Ge(100)-(2×1):H with one H per dimer atom, reaction Ge-H* + HfCl4 → Ge-Cl* + HfHCl3, 1.28 nm² supercell by r2SCAN+rVV10 → d_TS(Ge–Cl) of the bond formed in the reaction 2.43 angstrom, d_TS(Hf–H) of the bond formed in the reaction 1.88 angstrom, d_TS(Ge–H) of the bond cleaved in the reaction 2.07 angstrom, d_TS(Hf–Cl) of the bond cleaved in the reaction 2.57 angstrom, lower bound on ν_imag of the transition state 52 1/cm, ΔZPE‡ relative to the separated reactants -0.01 eV